First-principles data

[PBEsol] BaMgMoO6Sr [F-43m]: mean electronic relative permittivity = 4.929, long-wavelength refractive index (mean over directions) = 2.220, birefringence (extraordinary less ordinary index) = 0.000
[PBEsol] Co4AgRuAl4 [P2/m]: density = 7.125 g/cm³, mean distance to the nearest neighbour = 2.485 Å, lattice constant a = 4.689 Å, lattice constant b = 2.751 Å, lattice constant c = 10.09 Å, β of the conventional cell = 98.27 °